Computed values

Formula & Symmetry & System & Method & Remark & Calculated energy band gap [eV] \\
\hline
Rh5InAl4 & P4/mmm & - & HSE & - & 0.00 \\
Ag2AuGaF6 & C2/m & - & B1WC & - & 2.63 \\
Ca$_4$PAsO & I4mm & - & rSCAN & - & 1.61 \\
Zr2CO & R-3m & -1% uniaxial strain along [0001] & DFT-LDA & - & 0.00 \\
LiScNiSi & F-43m & (001) plane strained biaxially by +2.4% & TASK & - & 0.86 \\
ZrTiSn2S2Se6 & Cm & - & B1WC & doubtful & 0.97 \\
Rb$_2$ZrClI$_3$Br$_2$ & Cm & uniaxially strained by +3% along [001], zero transverse strain & GGA-PBEsol & - & 1.88 \\
GaBrI$_2$ & P-1 & under 4 GPa & r2SCANh & - & 2.43 \\